DFT results

Task: estimate the HSE06 result for CsAlO2 (Fd-3m).
Answer: calculated direct gap Eg^dir 6.23 eV

Q: What does r2SCAN with the RPA's correction give for tetragonal CoScSi (P4/nmm)?
A: The RPA-corrected mean E_vac for a set of vacancies is 2.40 eV.